r2SCAN on r2SCAN+rVV10 geometries gives a surface Ga atom (bonded to 3 N and 2 F; 1.8 Å below the surface's top heavy atom; one of 3 alike) of GaN(0001), with three F for every four top Ga atoms (remark: the slab has an unscreened polarization field) a Bader charge on Ga in the ground state of 1.75 e and a final-state partial charge on Ga from Bader analysis, including the charge of the core hole of 2.04 e.